{"compound": "PSSb", "space_group": "P1", "method": "r2SCAN+rVV10", "m_h* at 25° from [1−11] [m_0]": 0.32, "m_h* at 11° from [10−1] [m_0]": 0.50, "hole effective mass at 13° from the normal to the ac plane [m_0]": 0.80}
{"compound": "Ga3GeLa2Zn4", "space_group": "P-4m2", "method": "DFT-r2SCAN", "average La Bader charge [e]": 1.48, "average Zn Bader charge [e]": -0.21, "average Ga Bader charge [e]": -0.48, "average Ge Bader charge [e]": -0.65}